## LuScSe3 (R-3, rhombohedral)
optB88-vdW results
magnetic moment: 0.00 μB/atom

## TiTa2 (I4/mmm, tetragonal)
DFT (PBE) results
magnetic moment: 0.00 μB/atom

## Ba3Ti2O7 (Fmm2, orthorhombic)
r2SCAN meta-GGA results
magnetic moment: 0.00 μB/atom

## AgBiSeCl2 (Cmcm, orthorhombic)
r2SCAN+D4 results
magnetic moment: 0.00 μB/atom

## Na6ZnGe2 (C2/m, monoclinic)
r2SCAN meta-GGA results
magnetic moment: 0.00 μB/atom

## LaRhGeO (P4/nmm, tetragonal)
r2SCAN meta-GGA results
magnetic moment: 0.00 μB/atom

## NiRuIr (Imm2, orthorhombic)
r2SCAN meta-GGA results
magnetic moment: 0.00 μB/atom

## Ti2TcSi6 (I4/mmm, tetragonal)
r2SCAN meta-GGA results
magnetic moment: 0.00 μB/atom

## Cu2SiSe4 (I-42m, tetragonal)
r2SCAN meta-GGA results
magnetic moment: 0.00 μB/atom

## CoVO4 (R-3, rhombohedral)
r2SCAN+U results
magnetic moment: 0.00 μB/atom

## Rb2MnCl6 (Fm-3m)
r2SCAN+U+rVV10 results
magnetic moment: 0.00 μB/atom

## LaPdP (P6_3/mmc, hexagonal)
optB86b-vdW results
magnetic moment: 0.00 μB/atom

## AcAg (Pm-3m, cubic)
r2SCAN meta-GGA results
magnetic moment: 0.00 μB/atom

## KBi2Po2 (R-3m, rhombohedral)
r2SCAN+rVV10 results
magnetic moment: 0.00 μB/atom

## matlockite (PbClF) (P4/nmm, tetragonal)
r2SCAN+rVV10 results
magnetic moment: 0.00 μB/atom

## Lu2MgRu (P4/mmm)
r2SCAN meta-GGA results
magnetic moment: 0.00 μB/atom

## ThS (Fm-3m, cubic)
r2SCAN meta-GGA results
magnetic moment: 0.00 μB/atom

## K2CdCl2F2 (I4/mmm, tetragonal)
r2SCAN meta-GGA results
magnetic moment: 0.00 μB/atom

## Na4AlGe (Amm2, orthorhombic)
r2SCAN meta-GGA results
magnetic moment: 0.00 μB/atom

## CdI2-type GeI2 (P-3m1)
vdW-DF-cx results
magnetic moment: 0.00 μB/atom

## Hf6FeBi2 (P-62m)
r2SCAN meta-GGA results
magnetic moment: 0.15 μB/atom

## β-CsBiS2
r2SCAN+rVV10 results
magnetic moment: 0.00 μB/atom

## t-BaSnF4
r2SCAN+rVV10 results
magnetic moment: 0.00 μB/atom

## KSmTe2 (R-3m, rhombohedral)
r2SCAN+rVV10 results
remark: 4f moments left out
magnetic moment: 0.00 μB/atom

## CuPt-ordered Ga0.5Al0.5As
r2SCAN meta-GGA results
magnetic moment: 0.00 μB/atom

## TlBiTi2O6 (R3m)
HSE06 hybrid DFT results
magnetic moment: 0.00 μB/atom

## AgCu2AsTe4 (I-42m)
r2SCAN meta-GGA results
magnetic moment: 0.00 μB/atom

## RbNa2Ag3As2 (R-3m, rhombohedral)
r2SCAN+rVV10 results
magnetic moment: 0.00 μB/atom

## Na2TiN2 (C2/c, monoclinic)
r2SCAN meta-GGA results
magnetic moment: 0.00 μB/atom

## natisite-type Na2TiGeO5
r2SCAN meta-GGA results
magnetic moment: 0.00 μB/atom

## In2N (P3m1, trigonal)
r2SCAN+rVV10 results
magnetic moment: 0.00 μB/atom

## LiCd2BrCl4 (P-3m1, trigonal)
r2SCAN+D4 results
magnetic moment: 0.00 μB/atom